DFT results

[rVV10] monoclinic W3MoSe7Te (Pm, monoclinic), Cl atom occupying a Se lattice site (site 5 of 7), site fraction 1/28: calculated largest energy gap near the Fermi level = 0.802 eV, calculated energy gap between occupied and unoccupied states = 0.000 eV
[r²SCAN] V2FePt3 (Cmmm), (010) surface, 22.6 Å film (remark: not the ground state; doubtful: the cells may be in different spin or electronic states, so their differences needn't come from the stated change): surface energy σ = 2.48 J m⁻²
[r2SCAN+rVV10] WTiC2 (P31m), Nb substituting for Ti (3-fold site), 1 in 9: substitution energy E_sub = -0.06 eV
[mBEEF] MgCdTe2 (R3m), (11-20) surface, 4.6 Å film (remark: doubtful: it includes the strain energy of another functional's geometry): surface energy σ = 0.24 J m⁻²
[r²SCAN] tetragonal intermetallic BaMgAu2Zn(100) (I-4m2, tetragonal), 8.7 Å thick: calculated VBM–CBM gap = 0.00 eV
[HSE03] tetragonal Sc5GeTe4(100) (I4/m, tetragonal), 9.1 Å thick (remark: doubtful: it includes the strain energy of another functional's geometry): surface energy σ = 0.80 J m⁻²
[PET-MAD-S 1.6 (machine-learned potential)] orthorhombic intermetallic SrMg2Au (Cmcm, orthorhombic), La atom occupying a Sr lattice site, site fraction 1/8: substitution energy E_sub = -0.10 eV
[GGA-PBEsol] orthorhombic intermetallic La5Ga2(110) (Ibam, orthorhombic), 14.0 Å thick: DOS near E_F (about ±0.2 eV) = 1.211 states/eV per atom
[HSE] anti-ReO3 copper nitride, Rh atom occupying a Cu lattice site, site fraction 1/24 (remark: doubtful: the run may have ended in a false, metastable or unconverged electronic or spin state): substitution energy E_sub = 1.65 eV
[HSE] orthorhombic intermetallic Ti6MoCo5(010) (Cmmm, orthorhombic), 18.8 Å thick: work function φ = 4.42 eV
[SG4] orthorhombic SrCuO2, Mg atom occupying a Cu lattice site, site fraction 1/8: DOS near E_F (about ±0.4 eV) = 0.214 states/eV per atom
[r²SCAN] rhombohedral intermetallic PtAgBi6 (R-3, rhombohedral), neutral antisite Pt on the Ag sublattice, 32-atom cell, chemical potentials of the pure elements: defect formation enthalpy ΔH_f = -1.17 eV